Crystal  Symmetry  Theory  Remark  Formation enthalpy [eV/atom]
Ge₂Sn₂S₃Se  Cm, monoclinic  PBEsol  -  -0.36
Cs₂KLuCl₆  Fm-3m, cubic  optB88-vdW  -  -2.48
Hf₂Zr₂P  P-3m1, trigonal  r²SCAN+rVV10  -  -0.49
BaNiRhP₂  I-4m2, tetragonal  HSE06  -  -0.92
La₂AsSe  R-3m, rhombohedral  r2SCAN  -  -2.11
RbAuSeSO₈  P1, triclinic  HSE06  -  -1.00
HfNb₃  P4/mmm, tetragonal  HSE06  -  0.13
AgHg₂InSe₃S  Cm, monoclinic  PET-OMat-S+D3(BJ) (machine-learned potential)  -  -0.28
CsVS₃  C222₁, orthorhombic  LDA  -  -1.36
Ga₂Al₂PSb₃  R3m, rhombohedral  HSE06  doubtful: it includes the strain energy of another functional's geometry  -0.28
Ba₂CuAuO₄  C2/m, monoclinic  SCAN+rVV10  doubtful: it includes the strain energy of another functional's geometry  -1.79
CdPbS₂  P4/mmm, tetragonal  SevenNet-0 (machine-learned potential)  -  -0.47
TaRh  P4/mmm, tetragonal  LDA  -  -0.48
Mg₂Sc₃Cu  P4/mmm, tetragonal  PBEsol  -  -0.10
Mg₃SSe₂  Immm, orthorhombic  BEEF-vdW  -  -1.33
BaCu₄As₂  R-3m, rhombohedral  r²SCAN+rVV10  doubtful: it includes the strain energy of another functional's geometry  -0.41